Calculated properties

harmonic transition-state theory on RPBE//rev-vdW-DF2 predicts that the reaction Mo(C2H5)F* → Mo(C2H5)* + F* on Mo(110) has a log10 of the forward rate constant in s⁻¹ (200 °C) of 5.4, a log10 of the forward rate constant in s⁻¹ (300 °C) of 6.7, a log10 of the forward rate constant in s⁻¹ (400 °C) of 7.6 and a log10 of the backward rate constant in s⁻¹ (300 °C, per site at unit coverages) of 11.7. harmonic transition-state theory on rev-vdW-DF2 gives the reaction CF3C(O)2CHC(CF3)O* → hfac* + O* on Ru(0001) (hfac: hexafluoroacetylacetonate) (remark: this method missed its lab check on barriers) a log10 of the forward rate constant in s⁻¹ (200 °C) of 10.6, a log10 of the forward rate constant in s⁻¹ (300 °C) of 11.0, a log10 of the forward rate constant in s⁻¹ (400 °C) of 11.3 and a log10 of the backward rate constant in s⁻¹ (300 °C, per site at unit coverages) of 0.0.